First-principles data

Compound	Symmetry	Case	Theory	Remark	Conduction band minimum below the vacuum level [eV]
SbS2	C2/m	sheet, 1 layer	TM	-	3.3
ZnAlPS(11-20) surface	R3m, No. 160	d_slab = 5.7 Å	GGA-PBEsol	-	4.6
Ag2SnSTe2	Cmc21	(100) surface, 19.9 Å film	r²SCAN	-	4.7
GaAsO4	C2221	(110) surface, 5.0 Å film	optPBE-vdW	-	5.0
BaCa2Br6	P-31m	(11-20) surface, 14.7 Å film	vdW-DF2	-	3.3
RbLiRuF6(11-20) surface	P312, No. 149	d_slab = 10.6 Å	r2SCAN+rVV10	-	6.0
wolframite-type GaNbO4(001) surface	-	d_slab = 4.9 Å	r²SCAN	-	4.2
HgBiAs(11-20) surface	P3m1, No. 156	d_slab = 8.2 Å	HSE	doubtful: this k-mesh is coarse for a metal	3.5
HfZr3Se8	R-3m, No. 166	isolated sheet, N = 2 layers	HSE06+D3	-	5.1
Ga3Al2PAs4	Cm	(010) surface, 8.0 Å film	WC	-	4.0
Hg3STe2(100) surface	Imm2, No. 44	d_slab = 8.9 Å	LDA	-	4.4
ScBiO4	P2/c	(001) surface, 8.0 Å film	r²SCAN	-	6.2
GdCuO2	-	(11-20)-oriented film, ~7 Å thick, indexed on the ordered crystal's axes, outermost Gd replaced by La	r²SCAN	-	1.1
SrZnF4	I41/a	(001) surface, 5.8 Å film	LDA	-	3.4
SrCaNF(11-20) surface	R3m, No. 160	d_slab = 9.0 Å	r2SCAN+SOC	-	1.7
MgCdS2(010) surface	Cm, No. 8	d_slab = 10.2 Å	revTPSS	-	3.6
Pb3ZnSTe3(010) surface	Amm2, No. 38	d_slab = 11.8 Å	HSEsol	-	3.6
Ra2CaWO6(110) surface	Fm-3m, No. 225	d_slab = 6.0 Å	r²SCAN	-	2.1
In4AlGa3S6Se2	-	isolated sheet	PBEsol+D3	doubtful	4.1
PtS2	-	neutral S vacancy in a sheet, 36-atom cell	vdW-DF-C09	doubtful	5.0
MgCd2STe2	Cm	(010) surface, 6.6 Å film	r²SCAN	-	3.5
RhSbS(001) surface	P2_13, No. 198	d_slab = 12.0 Å	GGA-PBEsol	-	4.6
W3MoS4Te4	-	Se substituting for S (site 2 of 2) in a sheet, 1 in 12	HISS	-	3.6
Zn2GaPN4(100) surface	I-4, No. 82	d_slab = 4.5 Å	LDA	-	5.1
14H-PbI2	P3m1	sheet, 1 layer	r2SCAN+rVV10	-	3.7
Pb4SnS3Se2(010) surface	Cm, No. 8	d_slab = 8.4 Å	r²SCAN	-	3.2
HfSn2S3Se3	R3	sheet, 3 layers	r2SCAN+D3(BJ)-ATM	doubtful	5.6
In6TeS2Se3	Cm, No. 8	isolated sheet, 1 monolayer	rVV10	doubtful	4.6
CdZn3S4(010) surface	Pmn2_1, No. 31	d_slab = 13.4 Å	LDA	-	4.3
GaSBr	Pmn21	sheet, 2 layers	TASK	-	3.5
zircon-type ScVO4(110) surface	I4_1/amd, No. 141	d_slab = 4.8 Å	r²SCAN	-	5.0
Be2ZnTe3(010) surface	Cc, No. 9	d_slab = 18.3 Å	r2SCAN+rVV10	-	3.3